a free-standing (10-10) film of 12 cation layers cut from α (corundum, R-3c) Al2O3, indexed on a 4.8 × 4.8 × 13.0 Å cell, with 2 NH3 taken up on each face per 62 Å² cell / r2SCAN+rVV10 (remark: not checked against measurements) / ⟨M–NH2⟩ bond length for surface NH2 shared by 2 metal centers: 1.97 Å / average Bader charge on surface NH2 groups coordinated to 2 metal atoms: -0.79 e / ⟨M–O⟩ bond length of 2-coordinated surface O atoms: 1.76 Å / average net atomic charge (Bader) of surface oxygen with 2 cation neighbors: -1.65 e / ⟨M–O⟩ bond length of 3-coordinated surface O atoms: 1.86 Å / average net atomic charge (Bader) of surface oxygen with 3 cation neighbors: -1.64 e
a free-standing (001) film of 6 cation layers cut from monoclinic (P21/c) Hf0.5Zr0.5O2, Hf and Zr in alternate planes, with 2 NH3 taken up on each face per 27 Å² cell / r2SCAN+rVV10 (remark: not checked against measurements; sensitive to the arrangement of H) / average cation–NH2 bond length for NH2 coordinated to 2 cations on the higher-vacuum-level face: 2.28 Å / average Bader charge of NH2 bonded to 2 cations on the surface with the higher vacuum level: -0.62 e / average cation–NH3 bond length for NH3 coordinated to 1 cation on the higher-vacuum-level face: 2.47 Å / mean QTAIM charge of NH3 bonded to 1 cation at the surface with the higher vacuum energy level: 0.04 e / average bond length of 2-fold coordinated O at the surface with the higher vacuum level: 2.04 Å / mean Bader charge on O atoms coordinated to 2 cations on the higher-vacuum-level face: -1.29 e
isolated slab with 6 metal-atom layers built from bulk ferroelectric Pca21 ZrO2 in the (100) orientation, polar along c, each face carrying 1 NH3 per 26 Å² surface cell / r2SCAN+rVV10 (remark: not checked against measurements) / ⟨M–NH2⟩ bond length for surface NH2 shared by 2 metal centers: 2.26 Å / average Bader charge on surface NH2 groups coordinated to 2 metal atoms: -0.57 e / ⟨M–O⟩ bond length of 2-coordinated surface O atoms: 2.01 Å / average net atomic charge (Bader) of surface oxygen with 2 cation neighbors: -1.26 e / ⟨M–O⟩ bond length of 3-coordinated surface O atoms: 2.16 Å / average net atomic charge (Bader) of surface oxygen with 3 cation neighbors: -1.36 e
a free-standing (001) film of 6 cation layers cut from tetragonal (P42/nmc) HfO2, indexed on a 3.6 × 3.6 × 5.2 Å cell, with 1 NH3 taken up on each face per 25 Å² cell / r2SCAN+rVV10 (remark: not checked against measurements; the film left that phase as it relaxed, and what it became depends on the search) / ⟨M–NH2⟩ bond length for surface NH2 shared by 2 metal centers: 2.25 Å / average Bader charge on surface NH2 groups coordinated to 2 metal atoms: -0.58 e / ⟨M–O⟩ bond length of 2-coordinated surface O atoms: 2.00 Å / average net atomic charge (Bader) of surface oxygen with 2 cation neighbors: -1.29 e / ⟨M–O⟩ bond length of 3-coordinated surface O atoms: 2.09 Å / average net atomic charge (Bader) of surface oxygen with 3 cation neighbors: -1.32 e